First-principles data

When a neutral vacant Al site (Va_Al) in SnAlTi4C2 (P-6m2, #187) (32-atom cell) is calculated with r²SCAN, the DOS near E_F (about ±0.4 eV) is 0.502 states/eV per atom.
We ran r²SCAN on Al5ZnSc6 (010) (Cmmm, #65) (21.2 Å film) and found that its work function Φ is 3.84 eV.
We ran GGA-PBEsol on a neutral vacant Pd site (Va_Pd) in Pd2PtFe3 (Cmmm, #65) (36-atom cell) and found that its DOS near E_F (about ±0.4 eV) is 0.806 states/eV per atom, its DOS spin polarization near E_F is -49.94 %, its net μ_spin per cell is 58.6 Bohr magnetons and its largest atomic spin magnetic moment is 2.974 Bohr magnetons.
When a substitutional Si impurity at the N site (Si_N) (next to 1 Al, 2 Ga and 1 In) in AlGaInN3 (Cc, #9) (16.7% Si) is calculated with mBJ, the net μ_spin per cell is 1 Bohr magnetons and the largest atomic spin magnetic moment is 0.226 Bohr magnetons.